Simulation summary

Within DFT (PBEsol), interstitial Fe in 3C-SiC in F-43m (in the lowest form on its migration path) (remark: not checked against measurements) is found to have a relaxation volume of the defect with charge +2, electron chemical potential at the VBM of 6.0 Å³ and a charge-state +2 relaxation volume, Fermi level pinned to the conduction band edge of 4.7 Å³. Within LAK on r²SCAN geometries, an In atom (neighbours O at 2.05, 2.10, 2.15 and 2.20 Å; H at 2.01 Å; nearest metal Zn at 2.97 Å; 2.01 Å from the defect) at an O vacancy holding one H (charge 0; as H on metal; the missing O was bonded to 1 In and 2 Zn; nearest metals Zn at 1.5 Å, Zn at 2.2 Å, In at 2.3 Å, Ga at 3.0 Å and Zn at 3.4 Å) in low-density non-crystalline InGaZnO4 (mass density 5.53 g/cm³) (remark: a learned potential made the glass; it may ionize in a larger cell; this form is never the stable one in HSE06) is found to have a site-projected s spin magnetisation (PAW sphere) of 0.020 electrons, an atomic p spin population (PAW sphere) of 0.024 electrons and a net spin of d character in the atom's projector augmented-wave sphere of 0.007 electrons. Within DD-PBE0 on HSE06 geometries, bismuth on the yttrium site in bixbyite Y2O3 (charge +1, spin 1/2, on the Y site with 6 O at a mean 2.28 Å, about S6 symmetry, nucleus: Y with 6 O at 2.24 to 2.33 Å, 4.03 Å from the atom with the most spin, mean of 6 alike) (remark: this charge is never the stable one; the isotropic part lacks core polarization) is found to have an isotropic hyperfine constant a of yttrium-89 of -1.15 MHz and an A_dip(⁸⁹Y) (A∥ = A_iso + 2A_dip) of -0.33 MHz. the gas-phase dissociation MnCp(CO)(PH3) → MnCp(CO) + PH3 was studied in r²SCAN-D4//ωB97X-D3(BJ) (remark: not checked against measurements; a ground state's spin is unsure), where its energy required to break the bond at T = 0 K equals 1.03 eV. CH3O(ads) on CoSi2(110), mixed Co–Si termination (slab cell with a surface area of 1.21 nm²) was studied in r²SCAN+rVV10//rev-vdW-DF2 (remark: not checked against measurements), where its mean formation energy per adsorbate at 0.8 per nm², referenced to CH4(g), H2O(g) and H2(g) equals -0.16 eV, its mean formation energy per adsorbate at 3.3 per nm², referenced to CH4(g), H2O(g) and H2(g) equals -0.09 eV, its mean formation energy per adsorbate at 4.9 per nm², referenced to CH4(g), H2O(g) and H2(g) equals 0.04 eV, its mean formation energy per adsorbate at 6.6 per nm², referenced to CH4(g), H2O(g) and H2(g) equals 0.11 eV, its mean formation energy per adsorbate at 8.2 per nm², referenced to CH4(g), H2O(g) and H2(g) equals 0.25 eV and its mean formation energy per adsorbate at 9.9 per nm², referenced to CH4(g), H2O(g) and H2(g) equals 0.48 eV. N on O's site with added H near the interface of amorphous Al2O3 on β-Ga2O3(-201) (3.3 Å inside β-phase Ga2O3 from interface #1) was studied in hybrid DFT (HSE06) (remark: one site in one model; the passivant doesn't stay bonded at the defect; this method missed its lab check), where its isotropic HFCC (14N) of the atom with the largest spin population, charge state +1 equals 31.8 MHz. Within r²SCAN+rVV10, wurtzite ZnO with Na on 8.33% of the cation sites and B on 8.33% of the cation sites (stress-free, one quasi-random Zn40Na4B4O48 cell, single domain) is found to have a frozen-ion piezoelectric constant e33 of -0.56 C m⁻², an internal-strain contribution to the piezoelectric constant e33 of 2.05 C m⁻² and a clamped-ion elastic stiffness constant c33 of 314 GPa. N_O near the a-Al2O3/a-InGaZn4O7 interface (d = 2.3 Å from interface 1 into a-Al2O3, local coordination 4 × Al) was studied in hybrid DFT (HSE06) (remark: one site in one model), where its net spin polarization N↑ − N↓ in charge state +3 equals 0.00 Bohr magnetons, its closest-neighbor bond length of the N atom, to O, charge state +3 equals 1.416 Å and its IAO atomic charge of N for the defect in charge state +3 equals -0.20 e. Within rev-vdW-DF2, the reaction Al(N(CH3)2)2(Cp)* → Al(N(CH3)2)2* + (Cp)* on Al/Cu-terminated η2-CuAl(001) (axes b < c < a) (remark: this method missed its lab check; the barrier may be too low, as DFT didn't follow the whole path) is found to have a transition-state energy relative to the gas-phase reactant of -2.42 eV. Random substitution of iridium by fluorine in Ir in Fm-3m, cubic (c = 12.0/100 per lattice site, no phonons, direction-averaged) was studied in r²SCAN + Kubo-Greenwood on PBEsol geometries (remark: the lattice partly rebuilt itself on relaxing), where its ρ_res equals 56.7 uOhm cm and its specific residual resistivity of the defects ρ_0/c equals 4.7 μΩ cm per % of sites. The band of the wag of SiH2 bonded to C and Si (mixed with the rock of CH3 bonded to Si; Si-C stretch of CH3 bonded to Si; one mode per cell) at the reacting site after the step SiH3CH3(g) → SiH2CH3* + H* (at the two atoms of one dimer (bare Si and bare Si)) on clean Si0.25Ge0.75(001)-2×1 (2.5 nm² per periodic cell) was studied in r²SCAN+rVV10 (remark: the product may have lower forms), where its fraction of the band's vibrational character from the assigned motion equals 39 %. the aqueous cleavage of the Si-O bond of Si(OSiH3)2(O⁻)-OSiH3 (a cluster model of SiO2 in an alkali) by F⁻ (plus 3 explicit H2O, etchant conc. 1 M, proceeding associatively) was studied in ωB97M-V/SMD//B3LYP-D4 (remark: this method missed its lab check; a structure keeps a stray imaginary mode; continuum solvation is poor at so high a charge), where its ΔG‡ at 25 °C (maximum rise in G from the reactants or any prior minimum) equals 75.2 kJ mol⁻¹, its log10 of the per-bond transition state theory rate in s⁻¹ at 25 °C in 1 M etchant equals -0.4 and its base-10 logarithm of the second-order rate constant per bond in L/(mol·s) from the Eyring equation at 25 °C and infinite dilution equals -0.4. antipolar orthorhombic Pbca Hf0.5Zr0.5O2 with a barium cation fraction of 3.12% and a compensating oxygen-vacancy concentration of 1.56% of O sites (coherent with the (001) plane of the polar phase at -2% biaxial strain, in its own most stable orientation, one SQS supercell (Zr16Hf15BaO63)) was studied in r²SCAN+rVV10 (remark: not checked against measurements), where its energy relative to the polar orthorhombic Pca2_1 film equals -46.2 meV per formula unit. A Zn atom (bonded to 4 O; 2.90 Å from the defect) at an O vacancy (charge 0; the missing O was bonded to 2 In and 2 Zn; nearest metals In at 1.5 Å, In at 2.0 Å, Zn at 2.5 Å, Zn at 2.9 Å and Zn at 3.0 Å) in non-crystalline In-Zn oxide of metal composition In:Zn = 1:3 was studied in LAK on r²SCAN geometries (remark: such values missed their lab check; a learned potential made the glass; includes a lasting rearrangement of the glass), where its zinc-67 quadrupolar coupling C_Q equals -16.7 MHz. Within ωB97M-V/SMD//B3LYP-D4, the reaction of SiH(OH)2-SiH3 with H2O2/HCl in water (Si-Si bond oxidation, silicon cluster model) (1 mol dm⁻³ preassociated etchant, 3 further water molecules treated explicitly, oxidation in more than one elementary step) (remark: this method missed its lab check; the change with temperature is unreliable) is found to have a ΔG‡ at 80 °C (maximum rise in G from the reactants or any prior minimum) of 103.9 kJ mol⁻¹ and a log10 of the reaction rate per bond in 1/s from the Eyring equation at 80 °C with the preassociated etchant complex at 1 M of -2.5. An O atom (neighbours In at 2.11 Å (which has 5 O), In at 2.20 Å (5 O), In at 2.21 Å (5 O), In at 2.30 Å (4 O); 2.7 Å from the defect) at an O vacancy (charge 0; the missing O was bonded to 4 In; nearest metals In at 1.5 Å, In at 1.9 Å, In at 2.4 Å, In at 2.6 Å and In at 3.7 Å) in amorphous In-Ga-Zn-O (In:Ga:Zn = 10:1:1) (broadened by 1 eV, energy scale aligned to the experimental peak of ZnO) was studied in LAK with a full core hole on r²SCAN geometries (remark: such values missed their lab check; a learned potential made the glass; includes a lasting rearrangement of the glass), where its rising-edge energy at 0.25 Mb in the O K-edge absorption spectrum equals 531.35 eV, its center of mass of the O K-edge XAS spectrum between 528 and 548 eV equals 538.06 eV, its O K-edge XAS peak position (1st of 2 peaks) equals 533.0 eV and its E_peak (O K-edge XAS, 2nd of 2 peaks) equals 536.2 eV. Within BEEF-vdW on rev-vdW-DF2 geometries, an ordered monolayer of the thiol C11H22S (R-SH → RS* + H*, R = undec-10-enyl, H* on a surface anion) on adsorbate-free rutile-type SnO2(110) (remark: this kind of calculation missed its lab check; sensitive to the slab's thickness) is found to have an optimal packing density among 2.33, 3.11 and 4.66 (lowest energy per molecule) of 2.33 molecules/nm². Ge on Al's site in alpha-Al2O3 in R-3c (net spin 0 μB at charge -1 and 1 μB at charge -2) was studied in HISS (remark: one charge is never the lowest (negative U); such barriers missed their lab check, and real ones can be far lower), where its electron capture barrier E_b (classical, CCD, initial charge state q = -1) equals 0.14 eV. interstitial H near the a-ZrO2/a-Al2O3 interface (1.9 Å inside a-ZrO2 from interface 2, coordinated by 1 O (q = +1) or 2 Zr (q = -1)) was studied in hybrid DFT (HSE06) (remark: one site in one model), where its net spin polarization N↑ − N↓ in charge state +1 equals 0.00 Bohr magnetons, its closest-neighbor bond length of the H atom, to O, charge state +1 equals 0.979 Å and its IAO atomic charge of H for the defect in charge state +1 equals 0.38 e. Phosphorus on the magnesium site in MgZn7Se8 in F-43m, cubic (ordered structure, atoms exchanged with the bulk elements) was studied in hybrid DFT (HSE06) (remark: not checked against measurements), where its E_form at the VBM (q = -1) equals 7.34 eV. The nearest metal to an H on metal at an O vacancy holding one H (charge +1) in amorphous In-Ga-Zn-O (In:Ga:Zn = 5:1:3) was studied in LAK ΔSCF on r²SCAN geometries (remark: not checked against measurements; a learned potential made the glass), where its Ga 2p binding energy shift scatter (1σ, 5 sites where the selected atom is Ga) equals 0.24 eV. Within r²SCAN+rVV10, CF2(ads) on clean Cu(110) (non-dissociative adsorption, θ = 0.93 nm⁻²) is found to have a shortest adsorbate–surface C–Cu distance of 1.97 Å and a largest change in C–F bond distance upon adsorption of 0.033 Å. The etch step (*O)3SiF + HF(g) + NH3(g) → (*O)2SiF2 + *OH + NH3(g) (HF breaking the Si-O back bond, with NH3 as the proton's relay) on a-SiO2 surface at a coverage of 4.1 F nm⁻² (fourfold-coordinated Si, initially 1.56 Å from F and 1.61/1.62/1.64 Å from its O neighbors, 1.64 Å bond dissociates, 1.45 nm² simulation cell) was studied in transition-state theory on r²SCAN+rVV10 (remark: this method missed its lab check on barriers; one patch of a glass that a learned potential made; one site of one small amorphous model; the surface is metastable, as it has a lower form), where its log10 k (k in s⁻¹, reaction from the adsorbed state, 25 °C) equals 5.3, its log10 k (k in s⁻¹, reaction from the adsorbed state, 250 °C) equals 8.7 and its log10 k (k in s⁻¹, reaction from the adsorbed state, 600 °C) equals 10.5. An In atom (bonded to 5 O at 2.05 to 2.31 Å) in amorphous In-Ga-Zn oxide (In:Ga:Zn = 5:1:6) (defect-free, quenched sample 5) was studied in LAK on r²SCAN geometries (remark: such values missed their lab check, which had only other elements; a learned potential made the glass), where its QCC C_Q for In-115 equals -230 MHz. Within HISS, nitrogen vacancy near the Al2O3/Al0.25Ga0.75N(0001) interface (in the Al0.25Ga0.75N, 1.5 Å away from interface 1 with Al2O3, gallium face (0001)) (remark: one site in one model; one charge is only metastable; the defect moves or rebonds away from this site; the same calculation in HSE06 missed its lab check) is found to have an ε(+1/0) − E_VBM, Al0.25Ga0.75N of 4.78 eV. An O atom (neighbours Ga at 1.85 Å (which has 4 O), Ga at 1.95 Å (4 O), Ga at 1.97 Å (4 O); 2.09 Å from the defect) at an O vacancy (charge +2; the missing O was bonded to 2 Ga and 1 Zn; nearest metals Ga at 1.9 Å, Zn at 2.3 Å, Ga at 2.6 Å, Zn at 3.2 Å and Zn at 3.2 Å) in amorphous In-Ga-Zn-O (In:Ga:Zn = 1:2:1) was studied in LAK on r²SCAN geometries (remark: such values missed their lab check; a learned potential made the glass), where its C_Q (e²qQ/h) of ¹⁷O equals 6.03 MHz and its asymmetry η_Q of the quadrupole coupling tensor equals 0.11. Within ωB97X-D3(BJ), the HfH3(CH3O) + AlH3 → HfH4 + AlH2(CH3O) ligand-exchange transition state in the gas phase (on the singlet potential energy surface) is found to have an absolute value of the imaginary frequency of 304 cm^-1, an additional inter-reactant Hf–Al bond distance of 2.81 Å, an order of the additional hafnium-aluminum bond between the two reacting species from Mayer analysis of 0.31, an additional inter-reactant H–Al bond distance of 1.68 Å, an order of the additional hydrogen-aluminum bond between the two reacting species from Mayer analysis of 0.58 and a Hirshfeld fragment charge (first reactant) of 0.11 e. A neutral C atom on As's site in bare GaAs (110) slab subjected to +3.0% in-plane strain (in-plane supercell area 1.44 nm²) was studied in rev-vdW-DF2//r²SCAN+rVV10 (remark: r2SCAN+rVV10 missed its lab check), where its segregation energy, 6th atomic layer → first (top) atomic layer (negative = favourable) equals 0.22 eV, its segregation energy from the sixth atomic layer to the second atomic layer, negative if favourable equals -0.15 eV, its E_seg (layer 6 → layer 3), negative if favorable equals 0.05 eV and its ΔE_seg (L6 → L4), <0 favourable equals -0.04 eV. Within BEEF-vdW on rev-vdW-DF2 geometries, an ordered monolayer of the sulfonic acid C8H18O3S (R-SO3H → RSO3* + ½ H2, R = octyl) on unmodified gold (111) (molecular coverage 3.43 nm⁻², 1 per periodic cell) (remark: this kind of calculation missed its lab check; such changes were mostly too negative; without the herringbone reconstruction) is found to have a change in work function after coating (Δφ) of 0.88 eV. A Si atom (bonded to 3 C at 1.84 to 1.85 Å; 2.2 Å from the defect's centre; 1.2 Å into the 4H-SiC from the interface at the Si face (0001) of 4H-SiC) at an O vacancy with added F (charge 0; spin moment 1 μB; 1.0 Å into the amorphous SiO2 from the interface at the Si face (0001) of 4H-SiC) in a stack of SiO2 on the polar faces of 4H-SiC was studied in r²SCAN ΔSCF on HSE06 geometries (remark: atoms' shifts narrowly missed their lab check; one small model of the interface; the mean of any spin-split line; the frozen core made Si's shifts 12% too large in test molecules), where its Si 2p CLS vs. the mean BE inside defect-free 4H-SiC equals -0.09 eV. amorphous ZrSiO4 with one added Mo atom (Fermi level in the centre of the gap) was studied in DFT (r2SCAN) (remark: not checked against measurements; a learned potential made the glass; a higher charge may be more stable), where its lowest-energy charge state equals 2 e. Within optB88-vdW on rev-vdW-DF2 geometries, an ordered monolayer of the phosphonic acid C10H6F17O3P (R-PO(OH)2 → RPO3H* + ½ H2, R = 1H,1H,2H,2H-perfluorodecyl) on unmodified platinum (111) (molecular coverage 2.5 nm⁻², 1 per periodic cell) (remark: this kind of calculation missed its lab check; such changes were mostly too negative; noisy by about 0.05 eV) is found to have a change in work function after coating (Δφ) of -0.11 eV.